Computed values

formula & space group & case & functional & remark & substitution energy [eV] \\
\hline
Mn$_{2}$SnS$_{4}$ & Cmmm, #65 & Br$_{\mathrm{S}}$ center (5-fold site), on 1 of 16 sublattice sites & DFT (r2SCAN) & - & 0.38 \\
Ba2Se3 & Cmc21 & Cs substituting for Ba, 1 in 12 & DFT (PBEsol) & doubtful & 2.41 \\
tantalum carbosulfide & - & Nb$_{\mathrm{Ta}}$ center in a sheet, on 1 of 14 sublattice sites & DFT-LDA & doubtful: it includes the strain energy of another functional's geometry & 0.04 \\
WMoRu$_{3}$Co$_{3}$ & P$\bar{6}$m2, #187 & Ni$_{\mathrm{Ru}}$ center, on 1 of 9 sublattice sites & AM05 & doubtful: it includes the strain energy of another functional's geometry & -0.25 \\
Cs$_{2}$NaErF$_{6}$ & I4/mmm, #139 & Rb$_{\mathrm{Cs}}$ center, on 1 of 6 sublattice sites & DFT (r2SCAN) & not the ground state; doubtful: the cell isn't fully relaxed & -3.21 \\
TiAgCuAl$_{9}$ & P4mm, #99 & Sn$_{\mathrm{Al}}$ center (next to 8 Al, 2 Cu and 2 Ti), on 1 of 36 sublattice sites & DFT (r2SCAN) & - & 0.93 \\
Sr$_{10}$Si$_{10}$O & C2/m, #12 & Ba$_{\mathrm{Sr}}$ center (14-fold site), on 1 of 20 sublattice sites & DFT (r2SCAN) & - & 0.78 \\
Sb2Se2Te & R3m & As substituting for Sb (next to 3 Se and 3 Te), 1 in 14 & r²SCAN+D3(BJ) & - & 0.38 \\
WMo$_{3}$S$_{7}$Te & Pm, #6 & Bi$_{\mathrm{Mo}}$ center (site 2 of 3), on 1 of 12 sublattice sites & rVV10 & - & 5.18 \\
potassium hexaboride & Pm$\bar{3}$m, #221 & Se$_{\mathrm{B}}$ center, on 1 of 24 sublattice sites & DFT-LDA & doubtful: it includes the strain energy of another functional's geometry & -0.09 \\
Li7TaO6 & R3 & Zn substituting for Li (site 2 of 3), 1 in 14 & DFT-LDA & doubtful: it includes the strain energy of another functional's geometry & 4.12 \\
Cr3Si-type V$_{3}$Ni & - & Sb$_{\mathrm{Ni}}$ center, on 1 of 8 sublattice sites & DFT (PBEsol) & - & 0.51 \\
La2PdAu3Ge4 & C222 & Cd substituting for Au (4-fold site), 1 in 9 & mBEEF & doubtful: it includes the strain energy of another functional's geometry & 0.87 \\
Ti$_{2}$AlC MAX phase & - & Sc$_{\mathrm{Ti}}$ center, on 1 of 16 sublattice sites & revTPSS & doubtful: it includes the strain energy of another functional's geometry & 0.79 \\
Pt$_{4}$Cu$_{3}$ & R3, #146 & Pd$_{\mathrm{Pt}}$ center (site 1 of 2), on 1 of 16 sublattice sites & hybrid DFT (HSE06) & - & 0.04 \\
La2AsSe & Pmmn & Sb substituting for As, 1 in 8 & DFT (r2SCAN) & - & 0.97 \\
KLi2LuSb2 & P-3m1, No. 164 & Na incorporated on the Li sublattice, substitution level 1/18 & optB88-vdW & doubtful: it includes the strain energy of another functional's geometry & 0.37 \\
LaAuSTe & Pbcm, #57 & Br$_{\mathrm{S}}$ center, on 1 of 8 sublattice sites & r²SCAN+D3(BJ) & - & 0.69 \\
VZn7 & Fm-3m & Hg substituting for Zn (next to 12 Zn), 1 in 28 & optB86b-vdW & doubtful: it includes the strain energy of another functional's geometry & 0.60 \\
L12 AuCu$_{3}$ & Pm$\bar{3}$m, #221 & Ca$_{\mathrm{Au}}$ center, on 1 of 8 sublattice sites & SG4 & - & 1.19 \\
Mg$_{2}$HfCu$_{9}$ & R$\bar{3}$m, #166 & Co$_{\mathrm{Cu}}$ center (site 1 of 3), on 1 of 36 sublattice sites & SevenNet-l3i5 (machine-learned potential) & - & 0.40 \\
La$_{2}$InBi$_{5}$ & Cmmm, #65 & Sn$_{\mathrm{In}}$ center, on 1 of 4 sublattice sites & hybrid DFT (HSE06) & - & 0.07 \\
WTi$_{2}$VC$_{4}$ & P$\bar{1}$, #2 & Mo$_{\mathrm{W}}$ center, on 1 of 4 sublattice sites & DFT (r2SCAN) & - & 0.01 \\
A15 Ta$_{3}$Au & - & In$_{\mathrm{Au}}$ center, on 1 of 8 sublattice sites & r²SCAN+rVV10 & - & 0.44 \\